crystal; symmetry; system; theory; remark; result
intermetallic BaMg2; #194; (10-10) slab, 16.8 Å film; AM05; -; DOS near E_F (about ±0.2 eV) 0.803 states/eV per atom
ordered Ga0.5Al0.5As; #8; (010) slab, 6.0 Å film; HSE06@PBE; -; electron affinity χ 4.19 eV
AgBrClCu; #156; (11-20) slab, 4.0 Å film; PET-MAD-S 1.6+D3(BJ) (machine-learned potential); -; surface formation energy 0.23 J/m^2
VNbO4; Imm2; F substituting for O (next to 1 Nb and 2 V), 25% F; DFT (PBEsol); -; "unit cell dimension a 3.902 angstrom; unit-cell edge length b 5.650 angstrom; cell parameter along the c axis 10.05 angstrom; ⟨d⟩ from the doped site to its 3 NNs 2.074 angstrom; volumetric strain based on volume per atom 5.228 %"
Nb3B2; P4/mbm; -; r2SCAN meta-GGA; -; DOS near E_F (about ±0.4 eV) 0.295 states/eV per atom
CaF2HgI2; #166; (11-20) slab, 3.9 Å film; DFT (PBEsol); -; VBM depth below vacuum 6.52 eV
IrGe (iridium germanide); #62; (010) slab, 3.6 Å film; DFT (PBEsol); -; DOS near E_F (about ±0.2 eV) 0.649 states/eV per atom
Ge2N4Si; #11; Al atom occupying a Ge lattice site (AlGe) (site 2 of 2), 1 in 8; DFT (PBEsol); doubtful; "total magnetic moment per cell 0.487 Bohr magnetons; highest spin moment of any atom 0.127 Bohr magnetons"
YPbPS; -; (110) film, about 12 Å thick (on the ordered crystal's own axes), with In for the outermost Y; DFT (PBE); -; E_vac − E_F 4.50 eV
orthorhombic perovskite sodium magnesium fluoride; -; (001) slab, 10.7 Å film; r2SCAN meta-GGA; -; VBM depth below vacuum 8.42 eV
In2SSi; #160; neutral S vacancy (VS), 28-atom cell; DFT-LDA; -; DOS near E_F (about ±0.4 eV) 0.297 states/eV per atom
ZrN; P63/mmc; -; r2SCAN meta-GGA; -; "unit cell dimension a 3.187 angstrom; cell parameter along the c axis 5.490 angstrom"